With r²SCAN+rVV10, we obtain for Hf₀.₅Zr₀.₅O₂ (polar orthorhombic, No. 29) doped with Sc on 3.12% of cation sites and H on 1.56% of anion sites (stress-free, one quasi-random Zr16Hf15ScO63H cell, uniform polarization reversal with the polar and spacer layers swapping roles) a mean travel of the anions relative to the cations of 0.570 Å and an effective charge of an anion over its travel of -1.94 e.

Calculations on polar orthorhombic (Pca21) ZrO₂ with Se on 1.56% of the anion sites (stress-free, Zr32O63Se cell, uniform polarization reversal through the tetragonal structure) with r²SCAN+rVV10 (remark: the tetragonal structure is distorted) yield a mean travel of the anions relative to the cations of 0.613 Å and an effective charge of an anion over its travel of -1.96 e.

Calculations on cation-codoped polar orthorhombic ZrO₂ containing La (6.25% of cation sites) and Nb (6.25% of cation sites) ((001) film at +2% biaxial strain, one quasi-random Zr28La2Nb2O64 cell, uniform polarization reversal with the polar and spacer layers swapping roles) with r²SCAN+rVV10 yield a mean travel of the anions relative to the cations of 0.491 Å and an effective charge of an anion over its travel of -1.89 e.

With r²SCAN+rVV10, we obtain for polar orthorhombic (Pca21) HfO2 with Lu on 6.25% of the cation sites and compensating vacancies on 1.56% of the O sites ((111) film at -2% biaxial strain, one quasi-random Hf30Lu2O63 cell, uniform polarization reversal through the tetragonal structure) a mean travel of the anions relative to the cations of 0.561 Å and an effective charge of an anion over its travel of -1.95 e.

With r²SCAN+rVV10, we obtain for wurtzite AlN co-doped with Mg (16.7% of cation sites) and Ti (16.7% of cation sites) ((0001) film at 0% biaxial strain, one quasi-random Al32Mg8Ti8N48 cell, uniform polarization reversal through the layered hexagonal structure) a mean travel of the anions relative to the cations of 1.133 Å and an effective charge of an anion over its travel of -3.01 e.

Calculations on wurtzite AlN co-doped with Sr (4.17% of cation sites) and Si (4.17% of cation sites) (stress-free, one quasi-random Al44Sr2Si2N48 cell, uniform polarization reversal through the layered hexagonal structure) with r²SCAN+rVV10 yield a mean travel of the anions relative to the cations of 1.189 Å and an effective charge of an anion over its travel of -2.97 e.

Calculations on polar orthorhombic (Pca21) Hf0.5Zr0.5O2 ((011) film at 0% biaxial strain, one quasi-random Hf16Zr16O64 cell, uniform polarization reversal with oxygen crossing the cation planes, through Pbcm) with r²SCAN+rVV10 yield a mean travel of the anions relative to the cations of 0.692 Å and an effective charge of an anion over its travel of -2.03 e.

Calculations on wurtzite GaN co-doped with Ca (8.33% of cation sites) and Hf (8.33% of cation sites) ((0001) film at +2% biaxial strain, one quasi-random Ga40Ca4Hf4N48 cell, uniform polarization reversal through the layered hexagonal structure) with r²SCAN+rVV10 yield a mean travel of the anions relative to the cations of 1.149 Å and an effective charge of an anion over its travel of -3.08 e.

With r²SCAN+rVV10, we obtain for polar orthorhombic (Pca21) Hf0.5Zr0.5O2 with Zn on 3.12% of the cation sites and compensating vacancies on 1.56% of the O sites ((111) film at 0% biaxial strain, one quasi-random Zr16Hf15ZnO63 cell, uniform polarization reversal through the tetragonal structure) a mean travel of the anions relative to the cations of 0.534 Å and an effective charge of an anion over its travel of -1.96 e.

Calculations on cation-codoped polar orthorhombic HfO₂ containing Y (9.38% of cation sites) and V (9.38% of cation sites) (stress-free, one quasi-random Hf26Y3V3O64 cell, uniform polarization reversal with oxygen crossing the cation planes, through Pbcm) with r²SCAN+rVV10 yield a mean travel of the anions relative to the cations of 0.830 Å and an effective charge of an anion over its travel of -2.03 e.

With r²SCAN+rVV10, we obtain for Ca/O co-substituted wurtzite Al₀.₇₅Sc₀.₂₅N (4.17% of cation sites Ca, 4.17% of anion sites O) (stress-free, one quasi-random Al34Sc12Ca2N46O2 cell, uniform polarization reversal through the layered hexagonal structure) a mean travel of the anions relative to the cations of 1.072 Å and an effective charge of an anion over its travel of -2.96 e.

With r²SCAN+rVV10, we obtain for polar orthorhombic (Pca21) HfO₂ with Se on 3.12% of the anion sites (stress-free, Hf32O62Se2 cell, uniform polarization reversal with oxygen crossing the cation planes, through Pbcm) a mean travel of the anions relative to the cations of 0.598 Å and an effective charge of an anion over its travel of -2.07 e.